{"formula": "orthorhombic Co2 Pd2 Pt1", "sg": "Immm, orthorhombic", "xc": "r2SCAN", "real part ε_1 of the complex permittivity for 633 nm light": -12, "optical dielectric constant (imaginary part, 633 nm)": 24}
{"formula": "Sr2NiAuIn4", "sg": "Amm2", "xc": "r2SCAN", "real part ε_1 of the complex permittivity for 633 nm light": 0.71, "optical dielectric constant (imaginary part, 633 nm)": 19}
{"formula": "tetragonal Ag3 Au4 Mn1", "sg": "I4/mmm, tetragonal", "xc": "r2SCAN", "real part ε_1 of the complex permittivity for 633 nm light": -13, "optical dielectric constant (imaginary part, 633 nm)": 7.7}
{"formula": "YMgPd4Zn2", "sg": "R-3m", "xc": "r2SCAN", "real part ε_1 of the complex permittivity for 633 nm light": -9.5, "optical dielectric constant (imaginary part, 633 nm)": 10}
{"formula": "tetragonal Mo1 Rh6 Ti1", "sg": "P4/mmm, tetragonal", "xc": "r2SCAN", "real part ε_1 of the complex permittivity for 633 nm light": -2.8, "optical dielectric constant (imaginary part, 633 nm)": 54}
{"formula": "D022 VPd3", "xc": "r2SCAN", "real part ε_1 of the complex permittivity for 633 nm light": -5.0, "optical dielectric constant (imaginary part, 633 nm)": 26}
{"formula": "tetragonal Pd2 Rh1 Zn3", "sg": "P4/mmm, tetragonal", "xc": "r2SCAN", "real part ε_1 of the complex permittivity for 633 nm light": -5.9, "optical dielectric constant (imaginary part, 633 nm)": 17}
{"formula": "monoclinic Ga5 Ge2 Y4", "sg": "P2/m, monoclinic", "xc": "r2SCAN", "real part ε_1 of the complex permittivity for 633 nm light": 1.2, "optical dielectric constant (imaginary part, 633 nm)": 17}
{"formula": "tetragonal Ca2 Ge4 Ir3 Ru1", "sg": "P-4m2, tetragonal", "xc": "r2SCAN", "real part ε_1 of the complex permittivity for 633 nm light": -2.3, "optical dielectric constant (imaginary part, 633 nm)": 19}
{"formula": "orthorhombic Ag2 La3 Y1", "sg": "Pmc21, orthorhombic", "xc": "r2SCAN", "real part ε_1 of the complex permittivity for 633 nm light": -7.7, "optical dielectric constant (imaginary part, 633 nm)": 20}
{"formula": "Ba3ZnGa", "sg": "Cmcm", "xc": "r²SCAN+rVV10", "real part ε_1 of the complex permittivity for 633 nm light": -7.7, "optical dielectric constant (imaginary part, 633 nm)": 15}
{"formula": "tetragonal Al3 Ni1", "sg": "P42/n, tetragonal", "xc": "r2SCAN", "real part ε_1 of the complex permittivity for 633 nm light": -13, "optical dielectric constant (imaginary part, 633 nm)": 26}
{"formula": "tetragonal Hf5 Ru4 Zr1", "sg": "P4/mmm, tetragonal", "xc": "r2SCAN", "real part ε_1 of the complex permittivity for 633 nm light": 4.7, "optical dielectric constant (imaginary part, 633 nm)": 24}
{"formula": "tetragonal Co1 Ni1", "sg": "P4/nmm, tetragonal", "xc": "r2SCAN", "real part ε_1 of the complex permittivity for 633 nm light": -10, "optical dielectric constant (imaginary part, 633 nm)": 20}
{"formula": "rhombohedral Cu1 In1 La1 Pd1", "sg": "R3m, rhombohedral", "xc": "r2SCAN", "real part ε_1 of the complex permittivity for 633 nm light": -2.8, "optical dielectric constant (imaginary part, 633 nm)": 9.1}
{"formula": "trigonal Hg1 K6 O2", "sg": "P-31m, trigonal", "xc": "r²SCAN+rVV10", "real part ε_1 of the complex permittivity for 633 nm light": 0.55, "optical dielectric constant (imaginary part, 633 nm)": 2.6}